Q: What does r2SCAN give for Tl2U2O7 in Imma?
A: The total magnetic moment per atom is 0.0 μB per atom.

Task: estimate the r2SCAN result for Nb2WRe5N12 in P321.
Answer: total magnetic moment per atom 0.1 μB per atom

Q: What does r2SCAN give for Hf2OsSi2 in P4/mbm?
A: The total magnetic moment per atom is 0.0 μB per atom.

Task: estimate the r2SCAN result for Au3GaAl8 in R3m.
Answer: total magnetic moment per atom 0.0 μB per atom

Task: estimate the r2SCAN result for Mn5Sc3Ti4O16 in Pm.
Answer: total magnetic moment per atom 0.4 μB per atom

Task: estimate the r2SCAN result for Ta2Au6Al in Fmmm.
Answer: total magnetic moment per atom 0.0 μB per atom

Task: estimate the r²SCAN+U result for Cu2Ti4O9 in C2/m.
Answer: total magnetic moment per atom 0.0 μB per atom

Task: estimate the r²SCAN+rVV10 result for Cs3ScTe3 in C2/m.
Answer: total magnetic moment per atom 0.0 μB per atom